Calculated properties

Task: estimate the HSE06 on r2SCAN+rVV10 geometries result for TiO2 in the anatase structure with Ti-site substitution of 1 Hf per 8 f.u. (P-42m, stress-free) (remark: not checked against measurements).
Answer: theoretical band gap Eg 3.7 eV

Q: What does r2SCAN with HSE06 band edges give for Ir_{Si} in Si (under the most favourable growth conditions for the dopant, Δμ_Ir = -1.78 eV and Δμ_Si = 0 eV relative to the elemental phases) (remark: not checked against measurements)?
A: The formation energy (charge +1, Fermi level at VBM) is 1.68 eV, the formation energy (charge 0, Fermi level at VBM) is 2.30 eV and the defect formation energy with EF halfway between the VBM and CBM is 2.25 eV.

Q: What does a collision-limit estimate on CCSD(T)//PBE0-D3(BJ) give for the gas-phase reaction YCl2(OH) → YCl2 + OH (remark: not checked against measurements)?
A: The log10 of the upper limit to the high-pressure-limit rate constant (s⁻¹) at 200 °C is -42.3, the log10 of the upper limit to the high-pressure-limit rate constant (s⁻¹) at 300 °C is -31.9 and the log10 of the upper limit to the high-pressure-limit rate constant (s⁻¹) at 400 °C is -24.6.

Q: What does LAK on r2SCAN geometries give for an O atom (bonded to 2 In and 2 Ga at 1.96 to 2.32 Å) in amorphous In-Ga mixed oxide with a molar In-to-Ga ratio of 1:5 (no defects, quench #1) (remark: such values missed their lab check; a learned potential made the glass)?
A: The C_Q (e²qQ/h) of ¹⁷O is 1.26 MHz.

Q: What does LDA give for the perovskite modification of BaSnO3 ((001) film, -3% epitaxial strain, I4/mcm phase, pseudocubic a ≤ b, monodomain, at constant strain and T = 0 K) (remark: not checked against measurements)?
A: The Tr(ε_static)/3 is 17.2, the static εr perpendicular to the film surface is 22.0, the static dielectric constant along a is 14.8, the static dielectric constant along b is 14.8 and the zero-frequency relative permittivity for E ∥ c is 22.0.

Task: estimate the PBE0-D3(BJ)/SMD//B3LYP-D4 with 12 explicit outer waters result for the ionization of [GaF3(H2O)3] in water to its conjugate base [GaF3(OH)(H2O)2]⁻ and H⁺ (remark: the same calculation in ωB97M-V/SMD missed its lab check; the method's mean absolute error on like measurements is 2.2 log units).
Answer: pKa (25 °C) 8.0

Q: What does PBEsol on rescaled r2SCAN geometries give for a free-standing 1.06 nm thick (110) film of IrAl in Pm-3m (5 atomic layers, with 7.9 O atoms/nm² adsorbed in an ordered layer on the top face, 300 K, current along [001]) (remark: not checked against measurements)?
A: The conductance per unit width in the ballistic limit (Fermi energy shifted by -0.2 eV) is 10.1 G₀/nm, the conductance per unit width in the ballistic limit (Fermi energy shifted by -0.1 eV) is 10.2 G₀/nm, the conductance per unit width in the ballistic limit (Fermi energy shifted by +0.1 eV) is 9.96 G₀/nm and the conductance per unit width in the ballistic limit (Fermi energy shifted by +0.2 eV) is 9.70 G₀/nm.

Task: estimate the rev-vdW-DF2 result for the reaction CH2CH* → CH2C* + H* on Si-terminated Mo3Si(110) (remark: this method missed its lab check).
Answer: reaction barrier measured from the adsorbed reactant 0.64 eV

Q: What does dielectric-dependent range-separated hybrid r2SCAN give for O on N's site beside a vacancy of N in free-standing monolayer h-BN (remark: such values missed their lab check)?
A: The (2+/+) defect level above the top of the valence band is 1.23 eV, the ε(+2/+1) − E_vac is -6.62 eV, the (+/0) defect level above the top of the valence band is 2.36 eV, the ε(+1/0) − E_vac is -5.49 eV, the (0/−) defect level above the top of the valence band is 5.63 eV and the ε(0/-1) − E_vac is -2.22 eV.

Task: estimate the rev-vdW-DF2//r2SCAN+rVV10 result for the reaction O-H* + Ru(EtCp)(NC4H4) → O-Ru(EtCp)* + pyrrole (Ru(EtCp)(NC4H4) = (ethylcyclopentadienyl)(pyrrolyl)ruthenium) on O-covered TiN(111) (1 ML O in the sites the next N layer would occupy), 1/3 of the O carrying H (surface cell area 0.93 nm²) (remark: not checked against measurements).
Answer: net reaction energy with reactants and products at infinite separation -0.06 eV

Q: What does r2SCAN give for an In atom (neighbours O at 1.98, 2.10, 2.10, 2.28 and 2.56 Å; nearest metal Ga at 3.08 Å; 2.72 Å from the defect) at an O vacancy holding one H (charge 0; as H on metal; the missing O was bonded to 3 In and 1 Ga; nearest metals In at 2.2 Å, Ga at 2.5 Å, In at 2.7 Å, In at 2.9 Å and Zn at 3.4 Å) in amorphous indium gallium zinc oxide with an atomic ratio of In:Ga:Zn = 5:1:6 (remark: a learned potential made the glass; it may ionize in a larger cell; this form is never the stable one in HSE06)?
A: The local s spin magnetization inside the PAW sphere is 0.003 electrons, the spin-up minus spin-down p occupancy of the atom's PAW sphere is 0.001 electrons and the d contribution to the atomic spin moment inside the PAW sphere is 0.000 electrons.

Task: estimate the ωB97M-V//ωB97X-D3(BJ) result for the gas-phase dissociation Zr(MeCp)2Me⁺ → Zr(MeCp)Me + MeCp⁺ (remark: not checked against measurements; a ground state's spin is unsure).
Answer: D(0 K) 7.19 eV

Task: estimate the HSE06 result for the (B_{Si} + H_{i}) complex in 4H-SiC (4H polytype, charge -1, spin 1/2, on the hexagonal site of Si, about C3v symmetry, nucleus: Si with 4 C at 1.88 to 1.91 Å, 3.09 Å from the atom with the most spin, mean of 6 alike).
Answer: N↑ − N↓ in the atom's Voronoi cell 0.019 electrons, integrated s spin density inside the atomic PAW sphere 0.001 electrons, site-projected net spin of p character (PAW sphere) 0.004 electrons and integrated d spin density inside the atomic PAW sphere 0.002 electrons

Task: estimate the r2SCAN+rVV10 result for the etch step *WBr + *Br → WBr2(g) (the W is an adatom, and takes Br from the terrace) on W(110) with 0.9×10¹⁴ Br/cm² on its terrace (1.13 nm² supercell) (remark: not checked against measurements; a higher saddle may lie on the way; the initial surface has a lower form).
Answer: activation energy barrier 0.35 eV

Q: What does ωB97M-V//ωB97X-D3(BJ) give for the reaction RhOCl2(g) + e⁻ → RhOCl⁺(g) + Cl(g) + 2e⁻ (remark: not checked against measurements; a ground state's spin is unsure)?
A: The thermochemical threshold at 0 K is 12.68 eV.

Q: What does r2SCAN-D4//ωB97X-D3(BJ) give for the loss of PF3 from W(CO)4(PF3) to give W(CO)4 in the gas phase (remark: not checked against measurements)?
A: The D_0 is 1.83 eV.

Q: What does ωB97X-D3(BJ) give for gaseous SiH2(NSi2H6)⁺ (singlet, cation of: (disilylamido)dihydridosilicon)?
A: The Hirshfeld charge at the Si center is 0.71 e, the net Hirshfeld charge on each monatomic H ligand of the central Si is 0.01 e and the Hirshfeld charge on the disilylamido ligand is 0.26 e.

Q: What does harmonic transition-state theory on rev-vdW-DF2 give for the reaction TiI4* + SiI3* → TiI3* + SiI4* on Si-terminated C49-TiSi2(021) (axes a < c < b) (remark: this method missed its lab check on barriers; close to its periodic image, so may depend on the cell's size; further bonds break past the saddle)?
A: The log10 of the backward rate constant in site⁻¹ s⁻¹ at 300 °C and unit coverages is 13.1.

Q: What does LAK on r2SCAN geometries give for an In atom (neighbours O at 2.09, 2.11, 2.13, 2.17, 2.40 and 2.55 Å; nearest metal Zn at 2.80 Å; 4.37 Å from the defect) at an O vacancy (charge +1; the missing O was bonded to 1 In, 1 Ga and 1 Zn; nearest metals In at 2.2 Å, Ga at 2.5 Å, Zn at 2.6 Å, Zn at 2.7 Å and In at 3.4 Å) in amorphous In-Ga-Zn oxide (In:Ga:Zn = 3:2:1) (remark: a learned potential made the glass; it may ionize in a larger cell; this form is never the stable one in HSE06)?
A: The local s spin magnetization inside the PAW sphere is 0.009 electrons, the spin-up minus spin-down p occupancy of the atom's PAW sphere is 0.000 electrons and the d contribution to the atomic spin moment inside the PAW sphere is 0.000 electrons.

Q: What does r2SCAN+rVV10 give for the etch step (*Ge)(*GeH)2GeF + HF(g) + H2O(g) → (*Ge)(*GeH)GeF2 + *GeH2 + H2O(g) (HF breaking the Ge-Ge chain bond, with H2O as the proton's relay) on Ge(110), with one H on each top Ge atom (1.36 nm² cell) (remark: its k-points omit Γ, so the gap may be too wide)?
A: The E_HOMO − E_vac of the slab before reaction is -5.18 eV, the E_LUMO (slab, before reaction, vs. vacuum) is -3.05 eV and the highest occupied energy level of the slab relative to vacuum after the reaction step and removal of any gaseous product is -5.28 eV.

Q: What does r2SCAN with HSE06 band edges give for Mo on B's site in Al7BN8 in Cm (an ordered alloy) (remark: less sure for a partly filled d or f shell; the host's gap may be too narrow)?
A: The (2+/+) defect level above the top of the valence band is 1.55 eV, the (2+/+) defect level below the bottom of the conduction band is 3.53 eV, the (+/0) defect level above the top of the valence band is 3.45 eV, the (+/0) defect level below the bottom of the conduction band is 1.63 eV, the (0/−) defect level above the top of the valence band is 3.92 eV and the (0/−) defect level below the bottom of the conduction band is 1.17 eV.

Task: estimate the RPBE on r2SCAN geometries result for the coherent twin boundary with (111) as the twin plane in Ir in Fm-3m (remark: not checked against measurements).
Answer: fault energy per unit area 167 mJ/m²

Task: estimate the LDA result for yttrium-doped wurtzite GaN (16.7% of cation sites) (stress-free, one Ga40Y8N48 SQS, most favourable unconstrained ferroelectric reversal path identified in a cell of 48 f.u.) (remark: not checked against measurements).
Answer: ΔEsw (switching barrier) 90.8 meV per formula unit

Task: estimate the HSE06 on r2SCAN geometries result for an O atom (bonded to 3 In and 1 Zn; 3.62 Å from the defect) at interstitial H (charge -1; as H on metal; nearest metals Ga at 1.8 Å, Zn at 1.8 Å, Zn at 2.0 Å, Ga at 2.7 Å and In at 3.5 Å) in a-InGaZnO4 obtained at a quenching rate of 270 K ps⁻¹ (remark: such values missed their lab check; a learned potential made the glass; usually not the lowest form at this charge).
Answer: C_Q (e²qQ/h) of ¹⁷O 2.21 MHz

Task: estimate the B2GP-PLYP-D3(BJ)//ωB97X-D3(BJ) result for the gas-phase dissociative ionization e⁻ + Hf(OEt)2 → Hf(OEt)⁺ + OEt + 2 e⁻ (remark: not checked against measurements; a structure keeps a stray imaginary mode).
Answer: thermochemical threshold at 0 K 11.22 eV

Task: estimate the r2SCAN-D4//ωB97X-D3(BJ) result for the gas-phase dissociative ionization e⁻ + Cu(NHMe) → Cu⁺ + NHMe + 2 e⁻ (remark: not checked against measurements).
Answer: thermochemical threshold at 0 K 10.45 eV

Task: estimate the r2SCAN result for GaAs in F-43m (in shear on (110) along [1-10], other stresses relaxed).
Answer: volume strain εV under 42% applied shear strain -5.3 %, volume strain εV under 45.5% applied shear strain -6.4 %, volume strain εV under 49% applied shear strain -7.6 % and volume strain εV under 52.5% applied shear strain -9.0 %

Task: estimate the detailed balance with unit sticking on rev-vdW-DF2 result for cyclo-[C(C(CH2)(CH3))CHCHC(CH3)CHCH] on Ru(10-15) (remark: this method missed its lab check on binding energies).
Answer: log10(kd/s⁻¹) for desorption at 200 °C -22.7, log10(kd/s⁻¹) for desorption at 300 °C -15.3 and log10(kd/s⁻¹) for desorption at 400 °C -10.1

Q: What does CCSD(T)//ωB97X-D3(BJ) give for the reaction C2H5Br(g) + e⁻ → CH2Br(g) + CH3⁻(g) (parent molecule: bromoethane) (remark: not checked against measurements)?
A: The thermochemical threshold at 0 K is 3.75 eV.

Task: estimate the rev-vdW-DF2 result for CHC(ads) on Cu(111) (supercell area of 0.9 nm²).
Answer: work function for an areal density of 1.1 adsorbates per nm² 4.74 eV, mean Bader partial charge summed over each adsorbate, at 1.1 adsorbates per square nanometer -0.63 e, work function for an areal density of 4.4 adsorbates per nm² 4.25 eV, mean Bader partial charge summed over each adsorbate, at 4.4 adsorbates per square nanometer -0.63 e, work function for an areal density of 5.5 adsorbates per nm² 3.84 eV and mean Bader partial charge summed over each adsorbate, at 5.5 adsorbates per square nanometer -0.54 e

Q: What does r2SCAN give for an O atom (bonded to 1 Ga and 3 Zn; 3.56 Å from the defect) at an O vacancy (charge +2; the missing O was bonded to 2 In and 2 Zn; nearest metals In at 2.0 Å, In at 2.2 Å, Zn at 2.7 Å, Zn at 3.2 Å and Zn at 3.7 Å) in amorphous indium gallium zinc oxide with an atomic ratio of In:Ga:Zn = 1:3:2 (remark: not checked against measurements; a learned potential made the glass; without the cell's charged background, about 0.2 eV higher per unit of positive charge; with the core hole its sign may differ)?
A: The initial-state O 1s binding energy relative to the average for oxygen in the defect-free film is 0.55 eV and the initial-state O 1s core-level binding energy shift relative to the same atom in the defect-free structure is -0.01 eV.

Task: estimate the rev-vdW-DF2 result for the band of the Si-O stretch of OH bonded to Si (mixed with the motion of the slab's own bonds; one mode per cell) at the reacting site after the step O-HfCl3* + N2H4 → O-HfCl2(NHNH2)* + HCl (earlier: HfCl4 binds at O-H and loses Cl as HCl) on hydroxylated (101) face of α-cristobalite SiO2 with 4.9 OH nm⁻² present as single silanols (1.6 nm² surface cell) (remark: not checked against measurements; the product may have lower forms).
Answer: surface-normal component of the infrared intensity per cell 51 km/mol